DFT results

Crystal	Symmetry	System	Method	Result
Pb3SeTe2	P-3m1	-	r2SCAN+rVV10	calculated band gap 0.9 eV
YNiB2	Amm2	at 2 GPa	r2SCAN+rVV10+SOC	volume 13 Å³/atom